DFT results

Calculations on CdHf2O5 [Cmcm] with DFT-HSE06 yield a calculated band gap of 4.93 eV.
With DFT-r2SCAN, we obtain for Y2Fe14Co3 [R-3m] a calculated band gap of 0.00 eV.
Calculations on Cu3AsO4 [#121] with DFT-HSE06 yield a calculated band gap of 0.41 eV.
Calculations on Ba2GaO3 [#2] with DFT-r2SCAN yield a calculated band gap of 2.28 eV.
Calculations on BaCaGa4O8 [#44] with an optimally tuned hybrid with spin-orbit coupling yield a calculated band gap of 6.00 eV.
Calculations on Ti3Pt4Sb4 [#121] with HSE06 with spin-orbit coupling yield a calculated band gap of 1.38 eV.
Calculations on LaSc(BH4)6 [R32] with r2SCANh yield a calculated band gap of 5.11 eV.
With r2SCAN+rVV10, we obtain for CoTi3Se6S2 [C2/m] a calculated band gap of 0.00 eV.
With DFT-HSE06, we obtain for Ba3IrO6 [#87] a calculated band gap of 2.00 eV.
Calculations on Ag2ScAlO4 [P2/m] with DFT-HSE06 yield a calculated band gap of 2.98 eV.
Calculations on AlRhZrO5 [P21/c] with DFT-r2SCAN yield a calculated band gap of 1.23 eV.
With DFT-HSE06, we obtain for SrLaFeRuO6 [P21] a calculated band gap of 1.04 eV.
Calculations on ScTi4Co3Pd12 [#160] with DFT-r2SCAN yield a calculated band gap of 0.00 eV.
With DFT-r2SCAN, we obtain for Ni2B [#180] a calculated band gap of 0.00 eV. Experimentally, Ni2B (I4/mcm) has a band gap of 0 eV (metallic, no gap).
With DFT-HSE06, we obtain for CuNi2O4 [#15] a calculated band gap of 1.80 eV.
Calculations on PbHfO4 [#13] with DFT-r2SCAN yield a calculated band gap of 2.13 eV.
Calculations on Ba4Zn3Fe2Si3O16 [#1] with DFT-HSE06 yield a calculated band gap of 3.83 eV.
With DFT-HSE06, we obtain for NdMnAsO [#129] (remark: 4f levels left out) a calculated band gap of 1.60 eV.
Calculations on Li2YbGeTe4 [I-42m] with DFT-HSE06 yield a calculated band gap of 0.44 eV.
Calculations on TlAgSn2Te2 [#156] with HSE06 with spin-orbit coupling yield a calculated band gap of 0.19 eV.
Calculations on γ′-V2O5 [#62] with DFT-r2SCAN yield a calculated band gap of 1.96 eV. In the lab, V2O5 (Pmmn) shows a band gap of 2.24 eV (single crystal).
With DFT-r2SCAN, we obtain for half-Heusler LiMgBi a calculated band gap of 0.67 eV. Experiment gives it a band gap of 0.4 eV (antifluorite type).
Calculations on Zr3Mo4Se14 [P312] with DFT-HSE06 yield a calculated band gap of 0.73 eV.
With DFT-r2SCAN, we obtain for Be2P [#225] a calculated band gap of 0.00 eV.
Calculations on TiIn2Sn [#123] with DFT-r2SCAN yield a calculated band gap of 0.00 eV.
Calculations on ZnNi4O5 [#12] with r2SCAN+U yield a calculated band gap of 2.87 eV.
With DFT-HSE06, we obtain for CaLaYPo4 [#8] a calculated band gap of 1.32 eV.
With DFT-HSE06, we obtain for Ca4NiO5 [#26] a calculated band gap of 4.44 eV.
With DFT-HSE06, we obtain for MgC2 [P42/mnm] a calculated band gap of 3.77 eV.
Calculations on AlMo3O6 [#12] with DFT-r2SCAN yield a calculated band gap of 0.20 eV.
Calculations on NaRuSiO5 [C2/c] with DFT-HSE06 yield a calculated band gap of 2.16 eV.
With DFT-r2SCAN, we obtain for Ti3Ni3As [#1] (NM calculation) a calculated band gap of 0.00 eV.